HSE06+D3 run on 1T-HfSe2 (P-3m1), -1.5% uniaxial strain along [0001] finished: avg. transverse strain εT = 0.057 %
MACE-MPA-0 (machine-learned potential) run on InAl5As3Sb3 (P3m1) finished: elastic stiffness c44 = 22.60 GPa, Poisson's ratio (Voigt–Reuss–Hill average) = 0.303, Vickers hardness (empirical model) = 3.886 GPa, longitudinal acoustic velocity (polycrystalline average) = 4.641 km s⁻¹, polycrystalline shear wave velocity = 2.468 km s⁻¹, elastic Debye temperature θD = 272.0 K